| Crystal | Space group | Case | Theory | Remark | Phonon frequency (below which 50% of the heat is carried) [THz] | Phonon mean free path (below which 50% of the heat is carried) [nm] |
|---|---|---|---|---|---|---|
| cubic AlP | - | interstitial F atom, charge state -1, free-carrier scattering neglected, defect concentration 1 × 10²⁰ cm⁻³, T = 300 K, RTA | HSE06 (partly with r2SCAN force constants) + T-matrix and Boltzmann transport | the same calculation in r2SCAN missed its lab check on dopants that give free carriers; the defect's scattering is probably a little low; rough, as an atom is too loosely held to be harmonic | 3.3 | 93 |
| OZn | - | Co incorporated on the Zn sublattice, charge state +1, 4 unpaired electrons, free-carrier scattering neglected, defect concentration 1 × 10²⁰ cm⁻³, T = 300 K, RTA | r2SCAN + T-matrix and Boltzmann transport | this method missed its lab check on dopants that give free carriers; the defect's scattering is probably a little low; leaves out scattering by the defect's spin or reorientation; the change in the bonds probably reaches beyond the atoms calculated | 2.2 | 120 |
| 3C-SiC | F-43m | interstitial Mn, charge +1, no free-carrier scattering, 1e20 defects/cm³, 300 K, relaxation-time approximation | HSE06 (partly with r2SCAN force constants) + T-matrix and Boltzmann transport | the same calculation in r2SCAN missed its lab check on dopants that give free carriers; the defect's scattering is probably a little low; may not be converged in the phonon mesh | 3.2 | 880 |
| TeZn | - | P incorporated on the Te sublattice, charge state -1, free-carrier scattering neglected, defect concentration 1 × 10²⁰ cm⁻³, T = 300 K, RTA | PBEsol (partly with r2SCAN force constants) + T-matrix and Boltzmann transport | the same calculation in r2SCAN missed its lab check on dopants that give free carriers; the defect's scattering is probably a little low | 0.89 | 500 |